Simulation summary

Formula, Space group, System, Method, Result
ZrSn3Se8, P2/m, -, r2SCAN+D3(BJ)-ATM, volume 27 Å³/atom
FePdAl2, P4/mmm, -, DFT-PBEsol, volume 13 Å³/atom
B4PAs2Sb, Cm, "(0 1 0) surface plane, 8.5 Å film", DFT-PBEsol, surface energy γ 1.6 J m⁻²
ordered TiSi0.75Ge0.25, P2/m, "As on the Si site (AsSi) (site 1 of 3), 16.7% As", PBEsol+DMFT, largest lasting magnetic moment of any d shell in the paramagnetic regime 0.132 Bohr magnetons; largest equal-time local magnetic moment of any d shell 1.610 Bohr magnetons
PbSnS2, P-1, "Sb substituting for Sn, 1 in 8", DFT-HSE06, calculated electronic gap between occupied and empty levels 0.000 eV
Mg6S5Se, R3, -, DFT-PBEsol, volume 23 Å³/atom
Hf2Co3Ge, -, "(10-10)-oriented slab, about 9 Å thick (on the ordered crystal's own axes), with Mn for the outermost Co", DFT-HSE06, density of states N(E) averaged over approximately EF ± 0.2 eV 0.300 states/eV per atom; spin polarisation near the Fermi level 3.71 %; maximum site-projected spin moment 4.178 Bohr magnetons
LiAuP2, C2/m, "(010) surface, 8.0 Å film", DFT-r2SCAN, avg. NN distance rNN 2.271 Å; slab thickness between the outermost nuclei 7.386 Å; smallest interatomic separation 2.134 Å